First-principles data

Calculations on tetragonal Al1 As7 In6 in I-4m2 (-4.5% strain along the [110] axis, no transverse cell relaxation) with SevenNet-0 (machine-learned potential) yield an E_strained − E_unstrained of 12.17 meV/atom and a stress along the uniaxial loading direction (positive for tension) of -3.011 GPa. With GGA-PBEsol, we obtain for Ge5SiN8 in I-4 (-1.2% biaxial strain in the (001) plane) an E_strained − E_unstrained of 2.509 meV/atom and a ⟨σ∥⟩ (tension positive) of -3.059 GPa. With EAM (force field), we obtain for tetragonal Co1 Ni1 in P4/mmm (biaxial ε∥ = -0.75%, (001) plane) an E_strained − E_unstrained of 1.162 meV/atom and a ⟨σ∥⟩ (tension positive) of -2.225 GPa. Calculations on tetragonal Ba2 O6 Ru1 Ti1 in P4/mmm (biaxial ε∥ = -2%, (001) plane) with PET-OMat-S (machine-learned potential) yield an E_strained − E_unstrained of 10.49 meV/atom and a ⟨σ∥⟩ (tension positive) of -6.682 GPa. Calculations on tetragonal Co1 Fe3 Ni2 in P4/mmm (biaxial ε∥ = +2%, (001) plane) with MEAM (force field) yield an E_strained − E_unstrained of 5.990 meV/atom and a ⟨σ∥⟩ (tension positive) of 3.757 GPa. With PET-OMAD-S (machine-learned potential), we obtain for SnGeSi4N8 in Pm (+2.4% biaxial strain in the (001) plane, other dimensions held) an E_strained − E_unstrained of 16.18 meV/atom and a ⟨σ∥⟩ (tension positive) of 9.044 GPa. With rev-vdW-DF2, we obtain for orthorhombic Ge1 S1 Se1 Sn1 in Pmc2_1 (+1% [001] uniaxial strain) an E_strained − E_unstrained of 0.358 meV/atom and a stress along the uniaxial loading direction (positive for tension) of 0.549 GPa. Calculations on A-lanthanum(III) oxide (+3% biaxial strain parallel to (0001), zero out-of-plane strain) with GGA-PBE yield an E_strained − E_unstrained of 26.02 meV/atom and a ⟨σ∥⟩ (tension positive) of 8.008 GPa. With GGA-PBE, we obtain for trigonal Cd1 Hg1 Te2 in P3m1 (shear strain of +3.6% between the [11-20] and [1-100] directions) an E_strained − E_unstrained of 1.619 meV/atom and a σ_shear of 0.416 GPa. With SevenNet-l3i5 (machine-learned potential), we obtain for In2GaAlO6 in R3 (+1.5% biaxial strain in the (11-20) plane, other dimensions held) an E_strained − E_unstrained of 5.338 meV/atom and a ⟨σ∥⟩ (tension positive) of 4.983 GPa. Calculations on 2H delafossite copper indium oxide (biaxial ε∥ = -0.8%, (11-20) plane) with GGA-PBE yield an E_strained − E_unstrained of 1.524 meV/atom and a ⟨σ∥⟩ (tension positive) of -1.996 GPa. With BKS (force field), we obtain for hexagonal SiO2 (silicon dioxide) in P6_222 (biaxial ε∥ = +3%, (11-20) plane) an E_strained − E_unstrained of 18.32 meV/atom and a ⟨σ∥⟩ (tension positive) of 7.161 GPa. With GFN1-xTB (tight binding), we obtain for rhombohedral Al4 As2 P1 Sb1 in R3m (+0.5% [0001] uniaxial strain) an E_strained − E_unstrained of 0.186 meV/atom and a stress along the uniaxial loading direction (positive for tension) of 0.522 GPa. With rigid-ion Morse (force field), we obtain for orthorhombic Mg3 Mn4 O7 in Immm (-3.6% biaxial strain parallel to (100), zero out-of-plane strain) an E_strained − E_unstrained of 31.72 meV/atom and a ⟨σ∥⟩ (tension positive) of -14.95 GPa. Calculations on rhombohedral N5 Nb1 Ti4 in R-3m (-1.5% [0001] uniaxial strain) with SevenNet-0 (machine-learned potential) yield an E_strained − E_unstrained of 1.326 meV/atom and a stress along the uniaxial loading direction (positive for tension) of -2.866 GPa. With PET-OMat-S (machine-learned potential), we obtain for hexagonal gadolinium(III) oxide in P-3m1 (biaxial ε∥ = +2%, (0001) plane) an E_strained − E_unstrained of 8.915 meV/atom and a ⟨σ∥⟩ (tension positive) of 4.755 GPa.